First-principles data

When Co/Si-terminated CoSi(100) with adsorbed PO is calculated with RPBE//rev-vdW-DF2 (remark: the same calculation in rev-vdW-DF2 missed its lab check), the formation energy (against H2O(g), PH3(g) and H2(g)) is -0.52 eV.
When a-Al2O3/a-InGaZn4O7 interface with a nearby oxygen vacancy (interface 2, depth 3.0 Å into a-Al2O3, first shell of 3 Al, Fermi energy at the a-InGaZn4O7 VBM, molecular O2 as reference) is calculated with hybrid DFT (HSE06) (remark: one site in one model; includes a wider rearrangement of the stack; not converged with the cell's size; a lower structure may be missing; not checked against measurements), the formation energy (charge +2) is -0.04 eV.
When interstitial O in a non-crystalline In-Ga-Zn mixed oxide (In:Ga:Zn = 2:3:1 by moles of metal) (at a site where it rests at charge 0 as a peroxide ion, with O bonded to Ga at 1.94 Å, In at 2.25 Å, Ga at 2.29 Å, and O bonded to In at 2.21 Å, In at 2.35 Å, Fermi level at the conduction band minimum, against ½O2) is calculated with HISS (remark: a learned potential made the glass; not checked against measurements, and a related check on crystals missed; a single hole may be bound too weakly; one site in one model; a lower form of another sort isn't counted), the formation energy (charge -1) is 0.34 eV.
When Zn(acac) adsorbed on Rh(111) (acac: acetylacetonate) is calculated with optB88-vdW//rev-vdW-DF2 (remark: the same calculation in rev-vdW-DF2 missed its lab check), the formation energy (against Zn(s), CH4(g), H2O(g) and H2(g)) is 3.33 eV.
When CH3CCHC(CH2)O adsorbed on the Si-terminated NiSi2(111) surface is calculated with RPBE//rev-vdW-DF2 (remark: the same calculation in rev-vdW-DF2 missed its lab check), the formation energy (against CH4(g), H2O(g) and H2(g)) is 6.21 eV.
We ran PBEsol on r2SCAN geometries on a neutral Mo vacancy in Mo (space group Im-3m) (remark: not checked against measurements) and found that its formation energy is 2.98 eV.
We ran hybrid DFT (HSE06) on interstitial O in amorphous InGaZnO4 (at a site where it rests at charge 0 as a peroxide ion, with O bonded to Ga at 1.95 Å, Ga at 2.16 Å, and O bonded to Zn at 1.99 Å, Ga at 2.03 Å, Fermi level at the conduction band minimum, against ½O2) (remark: a learned potential made the glass; not checked against measurements, and a related check on crystals missed; one site in one model; includes a lasting rearrangement of the glass) and found that its formation energy (charge -2) is -0.61 eV.
We ran hybrid DFT (HSE06) on an N vacancy near the interface of SiO2 on Si3N4 (5.8 Å into the amorphous Si3N4 from interface 1, site bonded to 3 Si, EF at the VBM of amorphous Si3N4, vs. N2 molecules) (remark: one site in one model; probably a metastable form; not checked against measurements) and found that its formation energy (charge -1) is 5.41 eV.
When CHCCC_ads on ruthenium (10-15) is calculated with optB88-vdW//rev-vdW-DF2 (remark: the same calculation in rev-vdW-DF2 missed its lab check), the formation energy (against CH4(g) and H2(g)) is 4.72 eV.
We ran DFT (r2SCAN) on a C vacancy near the interface of SiO2 on 4H-SiC(11-20) (0.8 Å into the 4H-SiC from interface 2, at a site bonded to 1 O + 3 Si, Fermi level at the VBM of 4H-SiC, against graphite) (remark: one site in one model; the defect moves or rebonds away from this site; not checked against measurements) and found that its formation energy (charge +2) is -3.54 eV and its formation energy (charge +1) is -1.71 eV.
When an interstitial O2 molecule in amorphous Ga-Zn oxide (Ga:Zn = 2:1) (at a site beside a void where it rests at charge 0 as a triplet O2 molecule, with O bonded to Zn at 2.34 Å, and O bonded to no metal, Fermi level at the conduction band minimum, against O2 gas) is calculated with DD-PBE0 (remark: a learned potential made the glass; not checked against measurements, and a related check on crystals missed; without dispersion; one site in one model), the formation energy (charge -1) is -0.58 eV and the formation energy (charge -2) is -1.74 eV.
We ran RPBE//rev-vdW-DF2 on SiC/θ-CuAl2(001) (Al-terminated) (remark: the same calculation in rev-vdW-DF2 missed its lab check) and found that its formation energy (against CH4(g), SiH4(g) and H2(g)) is 2.28 eV.
We ran RPBE//rev-vdW-DF2 on SiClN(C(CH3)(NCH3))(CH3) adsorbed on Si-terminated MnP-type RhSi(011) (axes b < a < c) (remark: the same calculation in rev-vdW-DF2 missed its lab check) and found that its formation energy (against CH4(g), NH3(g), SiH4(g), HCl(g) and H2(g)) is 3.13 eV.
When an interstitial O2 in amorphous InGaZnO_x (In:Ga:Zn = 5:1:3) (vs. gas-phase O2, Fermi level set to the CB edge, site by a void, relaxed structure for q = 0: triplet O2, zero metal coordination on each O) is calculated with HSE06 (relaxed in HSE06) (remark: a learned potential made the glass; not checked against measurements, and a related check on crystals missed; without dispersion; one site in one model), the formation energy (charge 0) is 0.75 eV, the formation energy (charge -1) is 0.60 eV and the formation energy (charge -2) is 0.85 eV.
When CH2C adsorbed on Si-terminated C49-TiSi2(021) (axes a < c < b) is calculated with rev-vdW-DF2 (remark: this method missed its lab check), the formation energy (against CH4(g) and H2(g)) is 2.17 eV.
We ran r2SCAN+rVV10//rev-vdW-DF2 on CN* on Si-terminated PtSi(011) (setting with b < a < c) (remark: the same calculation in rev-vdW-DF2 missed its lab check) and found that its formation energy (against CH4(g), NH3(g) and H2(g)) is 2.50 eV.
We ran HISS on interstitial F in amorphous In-Zn oxide (In:Zn = 2:1) (mean over sites, Fermi level at the conduction band minimum, against ½F2) (remark: a learned potential made the glass; not checked against measurements) and found that its formation energy (charge -1) is -3.47 eV.
We ran DFT (r2SCAN) on a Ge vacancy near the interface of pseudomorphic Si0.5Ge0.5 on Si(001) (7.8 Å into the Si0.5Ge0.5 from interface 1, at a site bonded to 2 Ge + 2 Si, Fermi level at the VBM of Si0.5Ge0.5, against Ge) (remark: one site in one model; a nearby site is lower; a lower state of another sort isn't counted; not checked against measurements) and found that its formation energy (charge 0) is 3.07 eV and its formation energy (charge -1) is 3.21 eV.
We ran rev-vdW-DF2 on the SiHN(C(CH3)(NCH3))(CH3) surface species on copper (111) (remark: this method missed its lab check) and found that its formation energy (against CH4(g), NH3(g), SiH4(g) and H2(g)) is 3.38 eV.
We ran optB88-vdW//rev-vdW-DF2 on Co(tmeda) adsorbed on Si-terminated CoSi2(111) precovered with 16.1 Si per nm² (1.12 nm² cell, tmeda: tetramethylethylenediamine) (remark: the same calculation in rev-vdW-DF2 missed its lab check on clean surfaces) and found that its formation energy (against Co(s), CH4(g), NH3(g) and H2(g)) is 4.29 eV and its change in adsorption energy from the clean surface (positive if weaker) is 0.64 eV.
We ran DD-PBE0 on O interstitial in amorphous In2O3 (at a site where it rests at charge 0 as a peroxide ion, with O bonded to In at 2.15 Å, In at 2.40 Å, and O bonded to In at 2.20 Å, In at 2.23 Å, In at 2.26 Å, Fermi level at the conduction band minimum, against ½O2) (remark: a learned potential made the glass; not checked against measurements, and a related check on crystals missed; one site in one model) and found that its formation energy (charge 0) is 0.99 eV and its formation energy (charge -2) is -0.36 eV.
When SiCl2N(CH3)2 on Si-terminated tetragonal MoSi2(112) is calculated with rev-vdW-DF2 (remark: this method missed its lab check), the formation energy (against CH4(g), NH3(g), SiH4(g), HCl(g) and H2(g)) is -1.96 eV.
We ran RPBE//rev-vdW-DF2 on CCHCHCHCC_ads on iridium (111) (remark: the same calculation in rev-vdW-DF2 missed its lab check) and found that its formation energy (against CH4(g) and H2(g)) is 8.01 eV.
When CN adsorbed on Ru/Si-terminated CsCl-type RuSi(110) is calculated with RPBE//rev-vdW-DF2 (remark: the same calculation in rev-vdW-DF2 missed its lab check), the formation energy (against CH4(g), NH3(g) and H2(g)) is 3.10 eV.
We ran HISS on interstitial O in a non-crystalline In-Ga-Zn mixed oxide (In:Ga:Zn = 3:1:2 by moles of metal) (at a site where it rests at charge 0 as a peroxide ion, with O bonded to Ga at 1.86 Å, In at 2.27 Å, and O bonded to Zn at 2.02 Å, In at 2.32 Å, Fermi level at the conduction band minimum, against ½O2) (remark: a learned potential made the glass; not checked against measurements, and a related check on crystals missed; one site in one model) and found that its formation energy (charge 0) is 0.62 eV and its formation energy (charge -2) is -1.09 eV.
We ran DFT (r2SCAN) on Cl on O's site in amorphous Ga-Zn oxide (Ga:Zn = 1:5) (at an O site originally bonded to Zn at 1.96 Å, Zn at 2.00 Å, Zn at 2.02 Å, Zn at 2.03 Å, Fermi level at the conduction band minimum, against ½Cl2 and ½O2) (remark: a learned potential made the glass; not checked against measurements; one site in one model) and found that its formation energy (charge +1) is 0.96 eV.
When a-In-Ga-O (In:Ga = 3:1) containing an O_i defect (peroxo site (q = 0 geometry), O(1)–In 2.20/2.24 Å, O(2)–Ga 1.89 Å, O(2)–In 2.14 Å, EF = E_CBM, vs. ½O2) is calculated with DD-PBE0 (remark: a learned potential made the glass; not checked against measurements, and a related check on crystals missed; a single hole may be bound too weakly; one site in one model), the formation energy (charge -1) is 0.07 eV.
When CH3CH(CH2)CH3 adsorbed on Al/Co-terminated CoAl(110) is calculated with RPBE//rev-vdW-DF2 (remark: the same calculation in rev-vdW-DF2 missed its lab check), the formation energy (against CH4(g) and H2(g)) is 3.37 eV.
We ran DFT (r2SCAN) on N on O's site in amorphous In-Ga-Zn oxide (In:Ga:Zn = 2:2:1) (at an O site originally bonded to Ga at 1.89 Å, In at 2.08 Å, In at 2.09 Å, Fermi level at the conduction band minimum, against ½N2 and ½O2) (remark: a learned potential made the glass; not checked against measurements, and a related check on crystals missed; one site in one model) and found that its formation energy (charge +1) is 4.46 eV and its formation energy (charge -1) is 3.69 eV.
When F_O in a-Ga2O3 (O site, originally CN = 3 with r(O–Ga) = 1.83, 1.90, 1.93 Å, EC − EF = 0, w.r.t. ½F2 and ½O2) is calculated with DD-PBE0 (remark: a learned potential made the glass; not checked against measurements; one site in one model; includes a lasting rearrangement of the glass), the formation energy (charge -1) is 0.09 eV.
We ran rev-vdW-DF2 on CH3CH2C/γ-TiAl(110) (Al-terminated) (remark: this method missed its lab check) and found that its formation energy (against CH4(g) and H2(g)) is 2.00 eV.
When CH3NH on (010)-oriented NiSi with a mixed Ni/Si terminating layer (crystal axes chosen so that b < a < c) is calculated with RPBE//rev-vdW-DF2 (remark: the same calculation in rev-vdW-DF2 missed its lab check), the formation energy (against CH4(g), NH3(g) and H2(g)) is 0.61 eV.